Computed values

DFT-HSE06 gives Rb₃AlGa₂Bi₃H₃ [R3] a volume per atom of 28.2 A^3/atom. PET-MAD-S 1.6 (machine-learned potential) predicts that Ta₃Nb₂W [Cmmm] has a heat of formation of -0.03 eV/atom. In the lab, PdGe (Pnma) shows a resistivity of 13 μΩ cm (grown by annealing Pd film on undoped Ge(001)). DFT-r2SCAN gives PdGe [P4/nmm] an intrinsic resistivity at 300 K of 11.7 uOhm cm. HISS predicts that Sc₂MnNbO₇ [Cm] has a computed energy gap of 4.71 eV. DFT-PBEsol predicts that Ca₂InIO₆ [R3] has a volume per atom of 15.2 A^3/atom. PET-MAD-S 1.6 (machine-learned potential) predicts that ordered AgZnAl₀.₅Ga₀.₅Te₃ [P1] (under 3 GPa pressure) (remark: without LO-TO splitting) has a highest optical phonon frequency at Γ of 338 1/cm. DFT-r2SCAN gives Mn₂CuMoO₆ [R3] (remark: doubtful) a lowest ω_opt(Γ) (< 0 if imaginary) of -73.41 1/cm. DFT-r2SCAN gives Na2HgSiS4 [I-42m] (on the lattice of Ag2HgSiS4) a lowest ω_opt(Γ) (< 0 if imaginary) of 20.74 1/cm. DFT (LDA) predicts that Cr₇Al₂ [P-3m1] (remark: doubtful: it includes the strain energy of another functional's geometry) has a heat of formation of -0.02 eV/atom. DFT-PBEsol gives AlBN₂ [P-4m2] (+1.5% (110) biaxial strain) (remark: without LO-TO splitting) a highest optical phonon frequency at Γ of 927 1/cm. DFT-PBEsol gives In₇N₃As₃Sb [Imm2] a density of states within about 0.4 eV of the Fermi energy of 0.167 states/eV per atom. DFT-r2SCAN gives K₅H₄F [C2/m] a heat of formation of -0.81 eV/atom. DFT-r2SCAN gives ScIr₂Ga [Fm-3m] a volume per atom of 15.0 A^3/atom. DFT-r2SCAN predicts that SnPbC₂Si₈ [P1] has a density of states within about 0.4 eV of the Fermi energy of 0.118 states/eV per atom and a highest Gamma-point phonon wavenumber of the calculated cell of 791.6 1/cm. DFT-PBEsol predicts that Ba₃S₂Se [P-3m1] has a ΘD (elastic) of 238.2 K. DFT-PBEsol predicts that ordered MgInI₁.₅Br₀.₅Cl [Fmmm] has an electron effective mass m* of 0.26 mₑ. PET-OMAD-S (machine-learned potential) predicts that AgCuTl₂S₄ [I-4] (remark: metallic, and in good metals electrons carry most of the heat; the lattice part leaves out scattering by electrons, so may be too high) has a lowest ω_opt(Γ) (< 0 if imaginary) of 46.35 1/cm, an average lattice thermal conductivity at 300 K of 3.221 W/m·K, a 300 K lattice thermal conductivity (LTC) transverse to the c axis of 3.222 W/m·K, a lattice thermal conductivity in the c direction at 300 K of 3.220 W/m·K and an isotopically pure lattice thermal conductivity κ_pure at 300 K, averaged over x, y and z of 3.231 W/m·K. In experiments on ZnTe (phase not stated), the band gap is 2.25 eV (direct, mainly room-temperature values). r2SCAN+D3(BJ) predicts that ZnTe [P4₂/mnm] has a computed energy gap of 1.92 eV. DFT-PBEsol gives MgFePt₂ [P4/mmm] (-0.5% (001) biaxial strain) a total magnetic moment per atom of 0.86 Bohr magnetons per atom. DFT (LDA) predicts that Ti4IrCu [P4/mmm] has a density of states within about 0.2 eV of the Fermi energy of 0.563 states/eV per atom. SevenNet-l3i5 (machine-learned potential) predicts that BaRu₂Sn₂ [I4/mmm] (remark: without LO-TO splitting) has a highest optical phonon frequency at Γ of 201 1/cm. DFT (LDA) gives In₂Se [P-3m1] (-1.5% (11-20) biaxial strain) (remark: without LO-TO splitting) a highest optical phonon frequency at Γ of 141 1/cm. DFT (LDA) predicts that Y₂Pt₂Zn [Immm] has a computed energy gap of 0.00 eV. DFT-HSE06 predicts that NbAsP [P4/nmm] (in the unit cell of HfAsP) has a density of states within about 0.2 eV of the Fermi energy of 0.337 states/eV per atom. DFT-PBEsol gives Ca₂SiSe₅ [Cm] a G_VRH of 10.62 GPa, a polycrystalline Young's modulus (Hill) of 28.98 GPa, a Poisson's ratio (Voigt–Reuss–Hill average) of 0.365, a polycrystalline longitudinal sound velocity of 3.491 km/s and a shear sound speed (polycrystalline) of 1.609 km/s. PET-MAD-S 1.6 (machine-learned potential) predicts that ilmenite MgTiO₃ (uniaxial strain ε = -3% along [0001]) has an energy relative to the unstrained structure of 7.183 meV per atom and a uniaxial stress (tension positive) of -7.562 GPa. Experimentally, unstrained MnAl (τ, P4/mmm) has an ordered moment of 1.94 μB (for Mn). DFT-HSE06 gives tau-MnAl [P4/mmm] (-2.4% biaxial strain in the (110) plane, other dimensions held) a density of states within about 0.2 eV of the Fermi energy of 0.326 states/eV per atom, a DOS spin polarization near EF of -42.50 % and a largest atomic spin magnetic moment of 3.841 μB. DFT-HSE06 gives Ta₂Pb₂CGe₃ [Pmm2] a computed energy gap of 0.00 eV. DFT-PBEsol predicts that CoNi₃Cu₂ [P3m1] has a shear sound speed (polycrystalline) of 3.126 km/s and a ΘD (elastic) of 473.0 K. DFT-r2SCAN predicts that In5P4As [Imm2] has an electron effective mass m* of 0.06 mₑ. DFT-PBEsol gives Nb₂W₂RuC₅ [P3m1] a computed energy gap of 0.00 eV. HSEsol predicts that Ti₂Nb₃N₅ [P-6m2] has a largest atomic spin magnetic moment of 0.599 μB.